DFT results

Calculations on orthorhombic W3Zr2Nb3 (Immm, no. 71) with PET-MAD-S 1.6 (machine-learned potential) yield a volume of 18 Å³ per atom. With PET-MAD-S 1.6 (machine-learned potential), we obtain for monoclinic Mo3Ti4 (Cm, no. 8) (biaxial ε∥ = +2%, (010) plane) a volume of 17 Å³ per atom. With DFT-r2SCAN, we obtain for SrCaPdNiAs4 (P1) a volume of 20 Å³ per atom. With DFT-r2SCAN, we obtain for monoclinic Co2PdAsTe (P2_1/m, no. 11) a density of 8.597 g/cm³, a mean distance to the nearest neighbour of 2.355 Å, a lattice constant a of 5.936 Å, a lattice constant b of 3.751 Å, a lattice constant c of 7.407 Å and a β of the conventional cell of 91.55 °. With DFT-r2SCAN, we obtain for orthorhombic tantalum digermanide (Fddd, no. 70) a density of states within about 0.4 eV of the Fermi level of 0.406 states/eV per atom. Calculations on orthorhombic W6TaHfS12Se4 (Imm2, no. 44) (at a pressure of 1 GPa) with rev-vdW-DF2 yield a calculated band gap of 0.0 eV. Calculations on rhombohedral Ni12LaB6 (R-3m, no. 166) with SevenNet-0 (machine-learned potential) (remark: without LO-TO splitting) yield a highest zone-center phonon frequency of 564 cm⁻¹. With MVS, we obtain for rhombohedral ScTiBr6 (R-3, no. 148) a density of states within about 0.2 eV of the Fermi level of 0.624 states/eV per atom, a spin polarisation near the Fermi level of 100 % and a largest spin moment on one atom of 0.900 μB. Calculations on V4Se7S (P3m1) (no spin) with rSCAN (remark: doubtful: it includes the strain energy of another functional's geometry) yield an energy relative to the ferromagnetic start of 142.7 meV per V atom. Calculations on tetragonal Co3Ge2 (P4/mmm, no. 123) with DFT-r2SCAN yield a largest spin moment on one atom of 2.076 μB. With DFT-r2SCAN, we obtain for monoclinic Ru3Ge4 (C2/m, no. 12) (using the Ni3Ge4 cell parameters) a density of states within about 0.2 eV of the Fermi level of 0.530 states/eV per atom. Calculations on hexagonal arsenic pentachloride (P6_3/mmc, no. 194) with MS0 yield a mean electron effective mass of 0.63 electron masses.